Calculated properties

Q: What does HSE06+D3 give for triclinic C4H4Cl2 in P-1 (at 1.5 GPa)?
A: The lattice constant a is 3.950 angstrom, the lattice parameter b is 5.336 angstrom, the unit-cell parameter c is 11.65 angstrom, the D_calc is 1.677 g cm⁻³, the average distance from each atom to its closest neighbor is 1.207 angstrom and the shortest bond length from H to its first coordination sphere is 1.080 angstrom.

Q: What does BLYP give for tetragonal Ag4Nb3 in I4/mmm?
A: The DOS near EF (about ±0.2 eV) is 0.697 states/eV per atom.

Q: What does vdW-DF2 give for monoclinic AuCuSnTe3 in P21/m (on the lattice of AgCuSnTe3)?
A: The DOS near EF (about ±0.4 eV) is 0.465 states/eV per atom.

Task: estimate the hybrid DFT (HSE06) result for Zr3AlN in Cmcm (+1.6% biaxial strain in the (010) plane, other dimensions held).
Answer: calculated energy gap 0.00 eV

Task: estimate the hybrid DFT (HSE06) result for Fr2KScCl6 in Fm-3m.
Answer: D_calc 3.653 g cm⁻³, average distance from each atom to its closest neighbor 2.833 angstrom, lattice constant a 11.05 angstrom and ⟨d⟩ from the Sc site to its 6 NNs 2.494 angstrom

Task: estimate the rev-vdW-DF2 result for rhombohedral BGa2N4Sc in R3m (on the lattice of ScAl2BN4).
Answer: mh* (harmonic average over directions) 0.699 m0

Task: estimate the PET-OMat-S+D3(BJ) (machine-learned potential) result for orthorhombic CH4N2Se in P21212 (at 1 GPa).
Answer: cell volume per atom 10.6 Å^3/atom

Q: What does PBEsol+DMFT give for bcc Fe in Im-3m (+3% biaxial strain in the (110) plane)?
A: The largest lasting magnetic moment of any d shell in the paramagnetic regime is 1.753 Bohr magnetons and the largest instantaneous d-shell magnetic moment is 2.336 Bohr magnetons.

Q: What does hybrid DFT (HSE06) give for LiPrS2 in R-3m?
A: The max. atomic spin moment ms is 1.888 Bohr magnetons.

Task: estimate the HSEsol result for ZnPbO3 in R32.
Answer: calculated lowest direct band-gap energy E_dir 1.358 eV

Task: estimate the hybrid DFT (HSE06) result for a two-dimensional (2D) nanosheet of ordered PbSe0.5Te0.5.
Answer: calculated energy gap 1.34 eV

Task: estimate the GW (G₀W₀@PBE) result for monoclinic C8H8N2O2 in C2/c.
Answer: calculated lowest direct band-gap energy E_dir 4.297 eV